{"compound": "a-Ta₂O₅ with an OH site density of 4.7 sites/nm²", "system": "reaction Ru(tmm)(CO)3 → Ru(tmm)(CO)2* + CO (Ru(tmm)(CO)3 = tricarbonyl(trimethylenemethane)ruthenium), 1.27 nm² cell, gas at 10 Pa", "method": "transition-state theory on optB88-vdW//r²SCAN+rVV10", "remark": "not checked against measurements; one patch of a glass that a learned potential made; the slab has a lower form", "Arrhenius desorption energy E_des of the gaseous product, T = 250 °C [eV]": 0.22, "250 °C desorption rate constant of the gaseous product, as log10(k/s⁻¹)": 12.2}
{"compound": "OH-terminated a-WO₃ (4.1 OH/nm²) as a model for tungsten native oxide", "system": "reaction O-H* + Ru(EtCp)2 → O-Ru(EtCp)* + EtCpH (Ru(EtCp)2 = bis(ethylcyclopentadienyl)ruthenium) at a full inhibitor layer of trimethoxy(propyl)silane (bound by Si(nPr)(OMe)3 + H* → SiC5H13O2* + CH4O; 2.0 per nm²), less one molecule per cell,, 1.46 nm² cell, gas at 10 Pa", "method": "transition-state theory on optB88-vdW//r²SCAN+rVV10", "remark": "not checked against measurements; one patch of a glass that a learned potential made; with estimated vibrations", "Arrhenius desorption energy E_des of the gaseous product, T = 250 °C [eV]": 1.02, "250 °C desorption rate constant of the gaseous product, as log10(k/s⁻¹)": 9.8}
{"compound": "a-TiO₂ with an OH site density of 4.1 sites/nm²", "system": "reaction [C4H9S]* + Ti(NMe2)4 → NMe2* + [C4H9S]Ti(NMe2)3 (Ti(NMe2)4 = tetrakis(dimethylamido)titanium) at a full inhibitor layer of butanethiol (bound by BuSH + OH* → C4H9S* + H2O; 2.7 per nm²), 1.46 nm² cell, gas at 10 Pa", "method": "transition-state theory on r²SCAN+rVV10", "remark": "not checked against measurements; in the adsorbed product the ligand only bridges to the surface; one patch of a glass that a learned potential made; with estimated vibrations", "Arrhenius desorption energy E_des of the gaseous product, T = 250 °C [eV]": 1.55, "log10 A (s⁻¹) for desorption of the gaseous product at 250 °C": 23.9, "250 °C desorption rate constant of the gaseous product, as log10(k/s⁻¹)": 9.0}
{"compound": "β-Si₃N₄(0001) with 6.0 Si-H/nm² and 6.0 NH/nm²", "system": "reaction Si-H* + aniline → Si-NHPh* + H2, 1.50 nm² cell, gas at 10 Pa", "method": "transition-state theory on ωB97M-V//r²SCAN+rVV10", "remark": "not checked against measurements", "Arrhenius desorption energy E_des of the gaseous product, T = 250 °C [eV]": 0.02, "250 °C desorption rate constant of the gaseous product, as log10(k/s⁻¹)": 12.7}
{"compound": "a-SiO₂ with an OH site density of 4.1 sites/nm²", "system": "reaction [C4H9O3P]H* + Hf(NMe2)4 → [C4H9O3P]Hf(NMe2)3* + HNMe2 (Hf(NMe2)4 = tetrakis(dimethylamido)hafnium) at a full inhibitor layer of butylphosphonic acid (bound by BuPO3H2 + OH* → PC4H10O3* + H2O; 3.4 per nm²), less one molecule per cell,, 1.45 nm² cell, gas at 10 Pa", "method": "transition-state theory on HSE06-D3(BJ)//r²SCAN+rVV10", "remark": "not checked against measurements; a chelated product may be lower; an upper limit; one patch of a glass that a learned potential made; the slab has a lower form; with estimated vibrations", "Arrhenius desorption energy E_des of the gaseous product, T = 250 °C [eV]": 0.72, "250 °C desorption rate constant of the gaseous product, as log10(k/s⁻¹)": 9.9}
{"compound": "a-Al₂O₃ with an OH site density of 7.2 sites/nm²", "system": "reaction O-H* + SiMe3(OMe) → O-SiMe3* + MeOH (SiMe3(OMe) = methoxytrimethylsilane), 1.11 nm² cell, gas at 10 Pa", "method": "transition-state theory on HSE06-D3(BJ)//r²SCAN+rVV10", "remark": "not checked against measurements; one patch of a glass that a learned potential made; the slab has a lower form", "Arrhenius desorption energy E_des of the gaseous product, T = 250 °C [eV]": 0.52, "250 °C desorption rate constant of the gaseous product, as log10(k/s⁻¹)": 13.0}
{"compound": "hydroxylated monoclinic ZrO₂ (1̄11) surface with a bridging OH density of 4.5 nm⁻²", "system": "reaction C4H10O3P* + H2O → BuPO3H2 + OH* at a full inhibitor layer of butylphosphonic acid (bound by BuPO3H2 + OH* → PC4H10O3* + H2O; 4.5 per nm²), 1.33 nm² cell, gas at 10 Pa", "method": "transition-state theory on ωB97M-V//r²SCAN+rVV10", "remark": "r2SCAN+rVV10 missed its lab check on layers' densities and losses; other bonds change too; the reference surface relaxed to a lower form", "Arrhenius desorption energy E_des of the gaseous product, T = 250 °C [eV]": 1.57, "250 °C desorption rate constant of the gaseous product, as log10(k/s⁻¹)": 5.7}
{"compound": "amorphous HfO2 with 6.7 OH per nm²", "system": "reaction O-H* + Hf(MeCp)2Me2 → O-Hf(MeCp)2Me* + CH4 (Hf(MeCp)2Me2 = dimethylbis(methylcyclopentadienyl)hafnium) at a full inhibitor layer of (dimethylamino)trimethylsilane (bound by SiMe3(NMe2) + H* → SiC3H9* + C2H7N; 2.5 per nm²), 1.19 nm² cell, gas at 10 Pa", "method": "transition-state theory on HSE06-D3(BJ)//r²SCAN+rVV10", "remark": "not checked against measurements; a surface atom is drawn up, over an unknown barrier; one patch of a glass that a learned potential made; with estimated vibrations", "Arrhenius desorption energy E_des of the gaseous product, T = 250 °C [eV]": 0.15, "250 °C desorption rate constant of the gaseous product, as log10(k/s⁻¹)": 11.5}
{"compound": "clean copper (111) surface", "system": "reaction C5H9O2* + H2O → tBuCOOH + OH* at a full inhibitor layer of pivalic acid (bound by tBuCOOH → C5H9O2* + ½ H2; 3.4 per nm²), 1.48 nm² cell, gas at 10 Pa", "method": "transition-state theory on r²SCAN+rVV10", "remark": "this method missed its lab check on layers' densities and losses", "Arrhenius desorption energy E_des of the gaseous product, T = 250 °C [eV]": 0.98, "log10 A (s⁻¹) for desorption of the gaseous product at 250 °C": 17.8, "250 °C desorption rate constant of the gaseous product, as log10(k/s⁻¹)": 8.4}